First-principles data

W(NH2)3Cl2 + NH3 → W(NH2)4Cl + HCl (gas-phase protonolysis)
functional: PW6B95-D3(BJ)//ωB97X-D3(BJ)
remark: the same calculation in ωB97M-V missed its lab check on activation energies; the saddle lies below the separated products; strong spin-orbit coupling is left out
Δ‡H at 298 K (doublet PES, referenced to separated reactants): 31.7 kJ/mol

gas-phase ligand exchange via proton transfer Zn(C2H5)2 + (CH3)3CNH2 → Zn((CH3)3CNH)(C2H5) + C2H6
functional: PW6B95-D3(BJ)//ωB97X-D3(BJ)
remark: the same calculation in ωB97M-V missed its lab check on activation energies
singlet TS enthalpy relative to isolated reactants (T = 298 K): 91.5 kJ/mol